Calculated properties

When InYScAl (F-43m) is calculated with DFT-LDA, the formation enthalpy is -0.48 eV/atom.
When Y2InGe (No. 38) is calculated with mBEEF (remark: doubtful: it includes the strain energy of another functional's geometry), the formation enthalpy is -0.78 eV/atom.
We ran r2SCAN meta-GGA on PdNi4Zn5 (No. 123) and found that its density ρ is 9.209 g/cm3, its mean distance to the closest neighbouring atom is 2.495 Å, its a-axis lattice constant is 2.764 Å, its lattice parameter c is 15.77 Å and its average nearest-neighbor distance at the 8-coordinate Pd site is 2.638 Å.
We ran GGA-PBEsol on Hf4ZrRh (No. 123) and found that its resistivity–mean free path product in the basal plane is 8.868 10⁻¹⁶ Ω m², its ρλ along the c-axis is 19.75 10⁻¹⁶ Ω m², its ν (Hill average) is 0.319, its isotropic aggregate VP is 3.911 km/s, its polycrystalline shear wave velocity is 2.018 km/s and its elastic Debye temperature θD is 247.5 K.
We ran HSE06 hybrid DFT on B4P2AsSb (P-4m2) and found that its polycrystalline shear wave velocity is 5.438 km/s and its elastic Debye temperature θD is 746.7 K.
We ran HSE12 on VFeSb (No. 194) (remark: doubtful) and found that its spin polarization near the Fermi level is -58.29 % and its maximum spin magnetic moment on a single atom is 3.276 μ_B.
As measured, unstrained CuSbS2 (Pnma) has a band gap of 1.5 eV. We ran HSE06 hybrid DFT on chalcostibite copper antimony disulphide (+2.4% biaxial strain in the (100) plane) and found that its computed energy band gap is 1.34 eV.
We ran r2SCAN+D3(BJ) on Ba2SrV2O8 (No. 166) and found that its mean electronic dielectric constant ε∞ is 3.653, its directionally averaged long-wavelength refractive index is 1.911 and its refractive index difference ne − no is 0.027.